atomic H adsorbed on Al/Ni-terminated NiAl(110) precovered with 3.2 CH2CHCH2 per nm², 0.94 nm² cell; rev-vdW-DF2 (remark: the layer rearranges into a lower form than its reference); shortest H-Ni distance (adsorbate H, surface Ni) 1.68 angstrom; shortest H-Al distance (adsorbate H, surface Al) 1.98 angstrom